The removal of one surface atom as Ti(g) on rearranged form of bare C54-TiSi2(001), after adsorbing 3.8 S per nm² (surface area of 1.57 nm² per cell) was studied in rev-vdW-DF2//r²SCAN+rVV10 (remark: not checked against measurements; a rebuilt layer, which a real surface needn't reach; an upper bound), where its removal energy (at the easiest site found, with any ligands taken from the surface) equals 6.72 eV.